Calculated properties

Formula	Case	Method	Remark	Result
the aqueous cleavage of the Si-N bond of SiF3-NHSiF3 (a cluster model of silicon nitride) by acid hydrolysis with H3O⁺	3 further explicit waters, etchant at 1 mol/L, associative path	ωB97M-V/C-PCM//B3LYP-D4	this method missed its lab check; probably too high, as the hydronium must stay beside the bond	Gibbs energy of the fourth transition state relative to the separated reactants (Si-N breaks, 25 °C) 38.7 kJ/mol; Gibbs energy of the product complex relative to the separated reactants (25 °C) 22.0 kJ/mol
water attack facilitated by H<sub>3</sub>PO<sub>4</sub>(aq) on the SiN_x model cluster Si(OH)<sub>3</sub>-NHSi(NH<sub>2</sub>)<sub>3</sub> with rupture of the Si–N bond	3 further explicit waters, etchant at 1 mol/L, associative path	ωB97M-V/C-PCM//B3LYP-D4	this method missed its lab check	Gibbs energy of the fourth transition state relative to the separated reactants (Si-N breaks and H transfer, 25 °C) 33.7 kJ/mol; Gibbs energy of the product complex relative to the separated reactants (25 °C) -39.4 kJ/mol
the aqueous oxidation of the Si-H bond of SiH(NH2)2-H (a cluster model of hydrogen-rich nitride or polysilazane) by H2O2	3 further explicit waters, etchant at 1 mol/L, multistep oxidation	LC-ωPBE-D3(BJ)/SMD//B3LYP-D4	this method missed its lab check	Gibbs energy of the fourth transition state relative to the separated reactants (3 H transfers, 25 °C) 24.5 kJ/mol; Gibbs energy of the fourth intermediate relative to the separated reactants (adduct, 25 °C) -40.3 kJ/mol; Gibbs energy of the fifth transition state relative to the separated reactants (H-O forms, Si-H breaks and O-O breaks, 25 °C) 38.2 kJ/mol; Gibbs energy of the product complex relative to the separated reactants (25 °C) -476.9 kJ/mol
Si-N cleavage reaction in the SiN_x wet etch by aqueous H<sub>3</sub>PO<sub>4</sub> (model cluster Si(NH<sub>2</sub>)<sub>2</sub>(OH)-NHSiH<sub>3</sub>)	4 further explicit waters, etchant at 1 mol/L, associative path	PBE0-D3(BJ)/SMD//B3LYP-D4	this method missed its lab check; in ωB97M-V/SMD it lies below a neighboring minimum, so is no barrier from that side	Gibbs energy of the fourth transition state relative to the separated reactants (H transfer, 25 °C) -45.5 kJ/mol
reaction SiF<sub>3</sub>-OSn(OH)<sub>3</sub> + HF<sub>2</sub>⁻ (aqueous Si–O cleavage, Sn silicate cluster model)	3 further explicit waters, etchant at 1 mol/L, associative path	LC-ωPBE-D3(BJ)/SMD//B3LYP-D4	this method missed its lab check; in ωB97M-V/SMD it lies below a neighboring minimum, so is no barrier from that side; includes the metal's uptake of water; the metal may hold too few waters; forms with a further bridge, which can be much lower, were left out	Gibbs energy of the fourth transition state relative to the separated reactants (2 H transfers, 25 °C) -65.4 kJ/mol
the aqueous cleavage of the Si-O bond of Si(OSiH3)3-OH (a cluster model of SiO2) by water (helped by H2PO4⁻)	3 further explicit waters, etchant at 1 mol/L, associative path	LC-ωPBE-D3(BJ)/SMD//B3LYP-D4	this method missed its lab check	Gibbs energy of the fourth transition state relative to the separated reactants (Si-O breaks, 25 °C) 58.8 kJ/mol; Gibbs energy of the product complex relative to the separated reactants (25 °C) 20.0 kJ/mol
H3O⁺-assisted cleavage of the Si–N bond of Si(NH2)3-NHSi(OH)3 (a Si3N4 model cluster) by HF in water	explicit solvation by 3 extra waters, 1 molar etchant in preassociated form, associative channel	ωB97M-V/C-PCM//B3LYP-D4	this method missed its lab check; in ωB97M-V/SMD it lies below a neighboring minimum, so is no barrier from that side	Gibbs energy of the fourth transition state relative to the separated reactants (2 H transfers, 25 °C) -112.0 kJ/mol; Gibbs energy of the sixth transition state relative to the separated reactants (H transfer, 25 °C) -136.0 kJ/mol
Si–N bond cleavage by H<sub>3</sub>PO<sub>4</sub> together with H<sub>3</sub>O⁺ in the silicon nitride cluster model Si(NH<sub>2</sub>)<sub>2</sub>F-N(SiH<sub>3</sub>)<sub>2</sub> in aqueous solution	3 further explicit waters, etchant at 1 mol/L, its parts already together, associative path	r²SCAN-D4/SMD//B3LYP-D4	this method missed its lab check; in ωB97M-V/SMD it lies below a neighboring minimum, so is no barrier from that side	Gibbs energy of the fourth transition state relative to the separated reactants (H transfer, 25 °C) -88.0 kJ/mol
reaction of the F⁻ anion with SiF<sub>3</sub>–OSi(OH)<sub>3</sub> (model compound for SiO<sub>2</sub>) that cleaves the Si–O linkage in water	2 further explicit waters, etchant at 1 mol/L, associative path	DLPNO-CCSD(T)/CBS//B3LYP-D4 plus ωB97M-V/SMD solvation	this method missed its lab check; in ωB97M-V/SMD it lies below a neighboring minimum, so is no barrier from that side	Gibbs energy of the fourth transition state relative to the separated reactants (Si-O breaks, 25 °C) -15.7 kJ/mol
the aqueous cleavage of the Ge-O bond of GeF3-OSiH3 (a cluster model of SiGe's oxide) by acid hydrolysis with H3O⁺	3 further explicit waters, etchant at 1 mol/L, associative path	r²SCAN-D4/SMD//B3LYP-D4	this method missed its lab check; in ωB97M-V/SMD it lies below a neighboring minimum, so is no barrier from that side	Gibbs energy of the fourth transition state relative to the separated reactants (H transfer, 25 °C) -13.8 kJ/mol
neutral Si–N hydrolysis of SiF3-NHSi(OH)3 (Si3N4 cluster model) in water	model with 3 extra explicit waters, reacting associatively in pure water	LC-ωPBE-D3(BJ)/SMD//B3LYP-D4	this method missed its lab check; no saddle was found, so a constrained structure stands in for it	Gibbs energy of the fourth transition state relative to the separated reactants (Si-N breaks, 25 °C) -8.6 kJ/mol
Si–N bond-breaking step in the wet etching of SiCN (modeled by the Si(CH<sub>3</sub>)(NH<sub>2</sub>)<sub>2</sub>-NHSiH<sub>3</sub> cluster) by aqueous HF with HCl	3 further explicit waters, etchant at 1 mol/L, its parts already together, associative path	ωB97M-V/C-PCM//B3LYP-D4	this method missed its lab check; no saddle was found, so a constrained structure stands in for it	Gibbs energy of the fourth transition state relative to the separated reactants (Si-N breaks, 25 °C) -74.0 kJ/mol
aqueous Ge–N bond cleavage by HF and H<sub>3</sub>O⁺ in the GeF<sub>3</sub>-NHGe(OH)<sub>3</sub> cluster model of an oxidized germanium nitride surface	3 further explicit waters, etchant at 1 mol/L, its parts already together, associative path	ωB97M-V/C-PCM//B3LYP-D4	this method missed its lab check; no saddle was found, so a constrained structure stands in for it	Gibbs energy of the fourth transition state relative to the separated reactants (Ge-N breaks, 25 °C) -7.8 kJ/mol
the aqueous cleavage of the In-O bond of InF2(H2O)-OIn(OH)2(H2O) (a cluster model of In2O3) by HF2⁻	3 further explicit waters, etchant at 1 mol/L, a path on which the metal first binds the new group	LC-ωPBE-D3(BJ)/SMD//B3LYP-D4	this method missed its lab check; includes the metal's uptake of water; the metal may hold too few waters; forms with a further bridge, which can be much lower, were left out	Gibbs energy of the fourth transition state relative to the separated reactants (In-O breaks, 25 °C) -40.3 kJ/mol; Gibbs energy of the product complex relative to the separated reactants (25 °C) -60.5 kJ/mol
aqueous Si-B bond cleavage of SiF<sub>3</sub>-BH<sub>3</sub>⁻ (boron-doped silicon cluster model) by OH⁻	3 further explicit waters, etchant at 1 mol/L, associative path	LC-ωPBE-D3(BJ)/SMD//B3LYP-D4	this method missed its lab check; in ωB97M-V/SMD it lies below a neighboring minimum, so is no barrier from that side; continuum solvation is poor at so high a charge	Gibbs energy of the fourth transition state relative to the separated reactants (Si-B breaks, 25 °C) 8.4 kJ/mol
Si–Si scission by aqueous NH<sub>4</sub>⁺/HF<sub>2</sub>⁻ in SiHF<sub>2</sub>-SiH<sub>3</sub> (Si cluster model)	3 further explicit waters, etchant at 1 mol/L, its parts already together, associative path	ωB97M-V/SMD//B3LYP-D4	this method missed its lab check; in ωB97M-V/SMD it lies below a neighboring minimum, so is no barrier from that side	Gibbs energy of the fourth transition state relative to the separated reactants (2 H transfers, 25 °C) 26.8 kJ/mol